Formula  Symmetry  Case  Method  Result  experiment
CaGa4O7  C2/c  +1.5% uniaxial strain along [010]  r²SCAN  lattice parameter a 13.06 Å; length of lattice vector b 9.284 Å; lattice parameter c 5.615 Å; D_calc 4.346 g/cm^3; mean nearest-neighbor separation 1.876 Å; min. Ga–1NN distance 1.814 Å  -
PdNi5B2  Immm  -  r²SCAN  lattice parameter a 2.987 Å; length of lattice vector b 5.083 Å; lattice parameter c 10.69 Å; D_calc 8.624 g/cm^3; mean nearest-neighbor separation 2.074 Å  -
NiPtCo  P3m1  biaxial ε∥ = +1.5%, (11-20) plane  PBEsol  lattice parameter a 2.646 Å; lattice parameter c 6.286 Å; D_calc 13.80 g/cm^3; mean nearest-neighbor separation 2.491 Å; min. Ni–1NN distance 2.437 Å; largest Ni–ligand distance in the first coordination shell 2.693 Å  -
C3H7PO2  P-1  external pressure of 3 GPa  HSE06+D3  lattice parameter a 5.379 Å; length of lattice vector b 6.177 Å; lattice parameter c 7.331 Å; D_calc 1.577 g/cm^3; mean nearest-neighbor separation 1.199 Å; min. H–1NN distance 1.085 Å  -
NbW  Cmme  -  r²SCAN  lattice parameter a 3.210 Å; length of lattice vector b 4.570 Å; lattice parameter c 9.178 Å; D_calc 13.65 g/cm^3; mean nearest-neighbor separation 2.748 Å; closest interatomic contact involving tungsten 2.704 Å  -
InFe6Ge  P4/mmm  -  PBEsol  lattice parameter a 3.692 Å; lattice parameter c 7.252 Å; D_calc 8.777 g/cm^3; mean nearest-neighbor separation 2.545 Å; min. Fe–1NN distance 2.523 Å; largest Fe–ligand distance in the first coordination shell 2.654 Å  -
VHfBaSrO6  F-43m  spin polarisation off  PBEsol  lattice parameter a 7.973 Å; D_calc 7.213 g/cm^3; mean nearest-neighbor separation 2.117 Å  -
AlSiO3  P-31m  +1% biaxial strain in the (0001) plane  HSE06  lattice parameter a 4.757 Å; lattice parameter c 5.553 Å; D_calc 3.146 g/cm^3; mean nearest-neighbor separation 1.713 Å; min. O–1NN distance 1.666 Å; largest O–ligand distance in the first coordination shell 1.666 Å  -
Al8Pt4IrCo  C2/m  biaxial ε∥ = -1.6%, (010) plane  r²SCAN  lattice parameter a 13.64 Å; length of lattice vector b 4.248 Å; lattice parameter c 7.150 Å; D_calc 10.16 g/cm^3; mean nearest-neighbor separation 2.491 Å; min. Co–1NN distance 2.523 Å  -
AlGa3P2SbAs  P1  external pressure of 4 GPa  HSE06  lattice parameter a 7.591 Å; length of lattice vector b 7.603 Å; lattice parameter c 7.900 Å; D_calc 4.687 g/cm^3; mean nearest-neighbor separation 2.375 Å; min. P–1NN distance 2.324 Å  -
Zn3MgS3Te  P3m1  -  r²SCAN  lattice parameter a 3.993 Å; lattice parameter c 26.07 Å; D_calc 4.099 g/cm^3; mean nearest-neighbor separation 2.383 Å; min. S–1NN distance 2.320 Å; largest S–ligand distance in the first coordination shell 2.457 Å  -
InSc2O  R-3m  external pressure of 4.5 GPa  r²SCAN  lattice parameter a 3.240 Å; lattice parameter c 21.40 Å; D_calc 5.652 g/cm^3; mean nearest-neighbor separation 2.419 Å; min. Sc–1NN distance 2.217 Å; largest Sc–ligand distance in the first coordination shell 2.217 Å  -
TiSi2O6  C2  -  r²SCAN  lattice parameter a 9.318 Å; length of lattice vector b 4.913 Å; lattice parameter c 5.636 Å; D_calc 2.576 g/cm^3; mean nearest-neighbor separation 1.640 Å; β (conventional cell) 91.03 °  -
Li4ZrS4  I-42m  -  PBEsol  lattice parameter a 5.983 Å; lattice parameter c 10.78 Å; D_calc 2.128 g/cm^3; mean nearest-neighbor separation 2.425 Å  -
WMo3VC5  Amm2  +1% uniaxial strain along [001]  r²SCAN  lattice parameter a 2.799 Å; length of lattice vector b 2.892 Å; lattice parameter c 25.29 Å; D_calc 9.452 g/cm^3; mean nearest-neighbor separation 2.177 Å; min. W–1NN distance 2.186 Å  -
Mo2Lu2C3  C2/m  biaxial ε∥ = +0.75%, (001) plane  r²SCAN  lattice parameter a 11.31 Å; length of lattice vector b 3.360 Å; lattice parameter c 5.561 Å; D_calc 9.622 g/cm^3; mean nearest-neighbor separation 2.145 Å; min. Lu–1NN distance 2.345 Å  -
V2Nb2Ti3N7  R3m  external pressure of 10 GPa  r²SCAN  lattice parameter a 2.967 Å; lattice parameter c 51.42 Å; D_calc 6.725 g/cm^3; mean nearest-neighbor separation 2.086 Å; min. Nb–1NN distance 2.175 Å; largest Nb–ligand distance in the first coordination shell 2.192 Å  -
Pb2ScBiO6  R-3  -0.75% uniaxial strain along [0001]  HSE06  lattice parameter a 5.860 Å; lattice parameter c 14.15 Å; D_calc 9.050 g/cm^3; mean nearest-neighbor separation 2.181 Å; min. Sc–1NN distance 2.110 Å; largest Sc–ligand distance in the first coordination shell 2.110 Å  -
SiTe2  Pa-3  uniaxial [111] strain of +0.8%  r²SCAN  lattice parameter a 6.803 Å; D_calc 5.976 g/cm^3; mean nearest-neighbor separation 2.788 Å; min. Te–1NN distance 2.783 Å; largest Te–ligand distance in the first coordination shell 3.382 Å; mean transverse strain ε_trans -0.223 %  unstrained SiTe2 (phase not stated): density = 4.39 g/cm³
PbHg4S5  I4/mmm  -  r²SCAN  lattice parameter a 4.013 Å; lattice parameter c 27.58 Å; D_calc 8.745 g/cm^3; mean nearest-neighbor separation 2.714 Å; min. S–1NN distance 2.670 Å; largest S–ligand distance in the first coordination shell 2.869 Å  -
ZnS  P3m1  -  HSE06  lattice parameter a 3.838 Å; lattice parameter c 31.37 Å; D_calc 4.044 g/cm^3; mean nearest-neighbor separation 2.350 Å  ZnS (wurtzite, P63mc): density = 4.0859 g/cm³ (298 K, X-ray diffraction)
hexagonal WSi2  -  uniaxial [1-100] strain of +1.6%  r²SCAN  lattice parameter a 4.635 Å; lattice parameter c 6.579 Å; D_calc 9.853 g/cm^3; mean nearest-neighbor separation 2.556 Å; min. W–1NN distance 2.569 Å; largest W–ligand distance in the first coordination shell 2.717 Å  unstrained WSi2 (CrSi2 type (C40), P6222): density = 10.12 g/cm³ (X-ray density); unstrained WSi2 (hexagonal C40, P6222): a = 4.61, c = 6.415 Å (metastable phase)
MnOsSi2  P21  -  PBEsol  lattice parameter a 4.601 Å; length of lattice vector b 4.635 Å; lattice parameter c 4.602 Å; D_calc 10.20 g/cm^3; mean nearest-neighbor separation 2.322 Å; β (conventional cell) 90.18 °  -
Ti4RuAu  P4/mmm  -  r²SCAN  lattice parameter a 3.043 Å; lattice parameter c 10.44 Å; D_calc 8.408 g/cm^3; mean nearest-neighbor separation 2.735 Å; min. Ru–1NN distance 2.644 Å; largest Ru–ligand distance in the first coordination shell 2.644 Å  -
Ba2InBiP  P21/m  at 0.5 GPa  r²SCAN  lattice parameter a 8.236 Å; length of lattice vector b 4.653 Å; lattice parameter c 10.23 Å; D_calc 5.689 g/cm^3; mean nearest-neighbor separation 2.872 Å; mean distance d_avg of the 2 nearest atoms from the Bi site 3.000 Å  -
Co2Mn3  C2/c  -  r²SCAN  lattice parameter a 8.156 Å; length of lattice vector b 4.264 Å; lattice parameter c 6.266 Å; D_calc 9.252 g/cm^3; mean nearest-neighbor separation 2.375 Å; β (conventional cell) 111.4 °  -
C8H4N2S2  P21/c  at 4 GPa  r²SCAN+D3(BJ)  lattice parameter a 3.525 Å; length of lattice vector b 15.72 Å; lattice parameter c 6.434 Å; D_calc 2.046 g/cm^3; mean nearest-neighbor separation 1.260 Å; min. H–1NN distance 1.077 Å  -
SnCN2  P63/mmc  -  r²SCAN  lattice parameter a 3.891 Å; lattice parameter c 10.02 Å; D_calc 4.013 g/cm^3; mean nearest-neighbor separation 1.570 Å  -
GaAlS2Se  Cmc21  biaxial ε∥ = -0.8%, (010) plane  HSE06+D3  lattice parameter a 3.633 Å; length of lattice vector b 19.36 Å; lattice parameter c 5.872 Å; D_calc 3.856 g/cm^3; mean nearest-neighbor separation 2.293 Å; min. Ga–1NN distance 2.209 Å  -
Cr6ZrGe6  P6/mmm  uniaxial [0001] strain of -1.5%  r²SCAN  lattice parameter a 5.027 Å; lattice parameter c 8.110 Å; D_calc 7.850 g/cm^3; mean nearest-neighbor separation 2.518 Å; min. Zr–1NN distance 2.792 Å; largest Zr–ligand distance in the first coordination shell 3.224 Å  -
Rb4Te3Se  Pm  biaxial ε∥ = -1.5%, (001) plane  HSE06  lattice parameter a 5.878 Å; length of lattice vector b 4.752 Å; lattice parameter c 11.18 Å; D_calc 4.276 g/cm^3; mean nearest-neighbor separation 3.157 Å; min. Rb–1NN distance 3.500 Å  -
OsMoKO6  P312  -  r²SCAN  lattice parameter a 5.241 Å; lattice parameter c 5.846 Å; D_calc 5.031 g/cm^3; mean nearest-neighbor separation 2.023 Å  -